Calculations on the wet-etch scission of the Si-Si bond of the Si-rich SiN_x model cluster SiH$_2$(NH$_2$)-SiH$_3$ by OH⁻ (associative attack at 1 molar etchant, with 3 more water molecules included explicitly) with r²SCAN-D4/SMD//B3LYP-D4 (remark: this method missed its lab check) yield a Gibbs energy of the reactant complex relative to the separated reactants (25 °C) of 25.5 kJ/mol, a Gibbs energy of the first transition state relative to the separated reactants (Si-O forms and H transfer, 25 °C) of 32.4 kJ/mol, a Gibbs energy of the first intermediate relative to the separated reactants (adduct, 25 °C) of 15.1 kJ/mol, a Gibbs energy of the second transition state relative to the separated reactants (Si-Si breaks, 25 °C) of 33.4 kJ/mol, a Gibbs energy of the second intermediate relative to the separated reactants (with the bond broken and a new group on the center, 25 °C) of -0.9 kJ/mol and a Gibbs energy of the third transition state relative to the separated reactants (H transfer, 25 °C) of -5.0 kJ/mol.
With ωB97M-V/C-PCM//B3LYP-D4, we obtain for the aqueous cleavage of the Ge-Ge bond of Ge(OH)2-Ge on an edge of a ten-atom cage cut from germanium and capped with H, as on a (100) face (a cluster model of germanium) by F⁻ (3 further explicit waters, etchant at 1 mol/L, associative path) (remark: this method missed its lab check) a Gibbs energy of the reactant complex relative to the separated reactants (25 °C) of 25.8 kJ/mol, a Gibbs energy of the first transition state relative to the separated reactants (Ge-F forms, 25 °C) of 63.6 kJ/mol, a Gibbs energy of the first intermediate relative to the separated reactants (adduct, 25 °C) of 34.9 kJ/mol, a Gibbs energy of the second transition state relative to the separated reactants (Ge-Ge breaks, 25 °C) of 74.8 kJ/mol, a Gibbs energy of the second intermediate relative to the separated reactants (with the bond broken and a new group on the center, 25 °C) of 66.4 kJ/mol and a Gibbs energy of the third transition state relative to the separated reactants (H transfer, 25 °C) of 105.1 kJ/mol.
Calculations on HF$_2$⁻-mediated Ge–O bond scission in the GeO$_2$ model cluster Ge(OH)$_3$-OGe(OH)$_3$ in water (associative attack at 1 molar etchant, with 6 more water molecules included explicitly) with PBE0-D3(BJ)/SMD//B3LYP-D4 (remark: this method missed its lab check) yield a Gibbs energy of the reactant complex relative to the separated reactants (25 °C) of -0.4 kJ/mol, a Gibbs energy of the first transition state relative to the separated reactants (Ge-F forms, 25 °C) of 15.5 kJ/mol, a Gibbs energy of the first intermediate relative to the separated reactants (adduct, 25 °C) of 3.2 kJ/mol, a Gibbs energy of the second transition state relative to the separated reactants (H transfer, 25 °C) of 9.8 kJ/mol, a Gibbs energy of the second intermediate relative to the separated reactants (adduct, 25 °C) of 11.6 kJ/mol and a Gibbs energy of the product complex relative to the separated reactants (25 °C) of -18.9 kJ/mol.
With LC-ωPBE-D3(BJ)/SMD//B3LYP-D4, we obtain for the OH⁻-induced splitting of the Si–N bond of the water-solvated silicon nitride cluster SiF$_3$-N(SiH$_3$)$_2$ (etchant 1 mol dm⁻³, 1 additional explicit solvent water, associative mechanism) (remark: this method missed its lab check; with so few waters the separated reactants lie too high, so the etchant seems too reactive) a Gibbs energy of the reactant complex relative to the separated reactants (25 °C) of 30.2 kJ/mol, a Gibbs energy of the intermediate relative to the separated reactants (adduct, 25 °C) of -107.5 kJ/mol, a Gibbs energy of the second transition state relative to the separated reactants (Si-N breaks and 2 H transfers, 25 °C) of -15.5 kJ/mol and a Gibbs energy of the product complex relative to the separated reactants (25 °C) of -121.1 kJ/mol.
Calculations on aqueous-phase Si–N bond scission by HF + H$_3$O⁺ in the SiCN model cluster Si(OH)$_3$-N(CH$_3$)SiH$_3$ (microsolvated by 3 additional H2O, c(preassociated etchant) = 1 mol/L, associative path) with ωB97M-V/SMD//B3LYP-D4 (remark: this method missed its lab check) yield a Gibbs energy of the reactant complex relative to the separated reactants (25 °C) of 3.3 kJ/mol, a Gibbs energy of the first transition state relative to the separated reactants (Si-F forms and H transfer, 25 °C) of 11.0 kJ/mol, a Gibbs energy of the intermediate relative to the separated reactants (adduct, 25 °C) of -32.5 kJ/mol, a Gibbs energy of the second transition state relative to the separated reactants (Si-N breaks, 25 °C) of -9.9 kJ/mol and a Gibbs energy of the product complex relative to the separated reactants (25 °C) of -82.2 kJ/mol.
With ωB97M-V/SMD//B3LYP-D4, we obtain for the aqueous cleavage of the Si-O bond of Si-OH at a bridgehead of the cage Si(OSiH2O)3SiH (a cluster model of SiO2) by OH⁻ (3 further explicit waters, etchant at 1 mol/L, associative path) (remark: this method missed its lab check) a Gibbs energy of the reactant complex relative to the separated reactants (25 °C) of -17.4 kJ/mol, a Gibbs energy of the first transition state relative to the separated reactants (Si-O forms and H transfer, 25 °C) of 46.0 kJ/mol, a Gibbs energy of the intermediate relative to the separated reactants (adduct, 25 °C) of 0.4 kJ/mol, a Gibbs energy of the second transition state relative to the separated reactants (Si-O breaks, 25 °C) of 52.1 kJ/mol and a Gibbs energy of the product complex relative to the separated reactants (25 °C) of -18.2 kJ/mol.
Calculations on Si–Si bond scission in SiH$_3$-SiH$_3$ (Si cluster model) by aqueous NH$_2$O⁻ (associative attack at 1 molar etchant, with 3 more water molecules included explicitly) with DLPNO-CCSD(T)/CBS//B3LYP-D4 plus ωB97M-V/SMD solvation (remark: this method missed its lab check) yield a Gibbs energy of the reactant complex relative to the separated reactants (25 °C) of 23.6 kJ/mol, a Gibbs energy of the first intermediate relative to the separated reactants (adduct, 25 °C) of 11.4 kJ/mol, a Gibbs energy of the second intermediate relative to the separated reactants (with the bond broken and a new group on the center, 25 °C) of 45.1 kJ/mol, a Gibbs energy of the third transition state relative to the separated reactants (H transfer, 25 °C) of 49.1 kJ/mol and a Gibbs energy of the product complex relative to the separated reactants (25 °C) of -74.9 kJ/mol.
With ωB97M-V/C-PCM//B3LYP-D4, we obtain for H$_3$PO$_4$-promoted Si–O hydrolysis in water of Si(CH$_3$)$_2$(OH)-OH (a cluster model of low-k organosilicate glass) (reactants plus 3 explicit H2O, etchant conc. 1 M, direct non-adduct route) (remark: this method missed its lab check) a Gibbs energy of the reactant complex relative to the separated reactants (25 °C) of 3.7 kJ/mol, a Gibbs energy of the transition state relative to the separated reactants (Si-O forms, Si-O breaks and H transfer, 25 °C) of 86.3 kJ/mol and a Gibbs energy of the product complex relative to the separated reactants (25 °C) of 11.1 kJ/mol.
Calculations on the aqueous cleavage of the Si-N bond of Si(OH)2-NH in the ring Si(OH)2NH(SiH2NH) (a cluster model of silicon nitride) by HF with H3O⁺ (3 further explicit waters, etchant at 1 mol/L, its parts already together, associative path) with r²SCAN-D4/SMD//B3LYP-D4 (remark: this method missed its lab check) yield a Gibbs energy of the reactant complex relative to the separated reactants (25 °C) of -12.0 kJ/mol.
With ωB97M-V/SMD//B3LYP-D4, we obtain for Si–Si bond scission in SiH$_3$-SiH$_3$ (Si cluster model) by aqueous OH⁻ (no further explicit solvent waters, etchant at 1 M, associative pathway) (remark: this method missed its lab check; with so few waters the separated reactants lie too high, so the etchant seems too reactive) a Gibbs energy of the reactant complex relative to the separated reactants (25 °C) of 14.7 kJ/mol, a Gibbs energy of the first intermediate relative to the separated reactants (adduct, 25 °C) of -18.2 kJ/mol, a Gibbs energy of the second intermediate relative to the separated reactants (with the bond broken and a new group on the center, 25 °C) of -35.3 kJ/mol, a Gibbs energy of the third transition state relative to the separated reactants (H transfer, 25 °C) of -25.1 kJ/mol and a Gibbs energy of the product complex relative to the separated reactants (25 °C) of -102.2 kJ/mol.
With r²SCAN-D4/SMD//B3LYP-D4, we obtain for Hf-O bond cleavage in the Hf(OH)$_3$-OAl(OH)$_2$(H$_2$O) cluster model of doped or mixed HfO$_2$ by HCl in aqueous solution (1 M pre-complexed etchant, +3 explicit H2O, direct reaction, no adduct formed) (remark: this method missed its lab check; includes the metal's uptake of water; the metal may hold too few waters; forms with a further bridge, which can be much lower, were left out) a Gibbs energy of the reactant complex relative to the separated reactants (25 °C) of -94.3 kJ/mol, a Gibbs energy of the transition state relative to the separated reactants (Hf-Cl forms and Hf-O breaks, 25 °C) of -47.2 kJ/mol and a Gibbs energy of the product complex relative to the separated reactants (25 °C) of -92.9 kJ/mol.
With r²SCAN-D4/SMD//B3LYP-D4, we obtain for the aqueous-phase oxidation of SiF$_3$-SiH$_3$ (a model cluster for silicon) by ClO⁻ at the Si-Si bond (reactants plus 3 explicit H2O, etchant conc. 1 M, multistep oxidative route) (remark: this method missed its lab check) a Gibbs energy of the reactant complex relative to the separated reactants (25 °C) of 33.6 kJ/mol, a Gibbs energy of the intermediate relative to the separated reactants (adduct, 25 °C) of -24.5 kJ/mol, a Gibbs energy of the second transition state relative to the separated reactants (2 Si-O bonds form, Si-Si breaks, O-Cl breaks and 2 H transfers, 25 °C) of 21.0 kJ/mol and a Gibbs energy of the product complex relative to the separated reactants (25 °C) of -502.2 kJ/mol.